DFT results

compound; symmetry; case; method; remark; E_surf [J/m2]; lab value
iridium platinum silicide (IrPtSi2); No. 26; (010) face, 18.1 Å film; GGA-PBEsol; -; 2.4; -
stishovite (SiO2); No. 136; (001) face, 5.4 Å film; PBE+D3(BJ); doubtful: it includes the strain energy of another functional's geometry; 1.4; SiO2 (phase not stated): mean surface energy 0.307 J/m² (silica)
anhydrite (CaSO4); No. 63; (100) face, 10.5 Å film; MS2; doubtful: it includes the strain energy of another functional's geometry; 0.3; -
InCu3O2; P2; (100) surface, 9.1 Å film; GGA-PBE; -; 0.4; -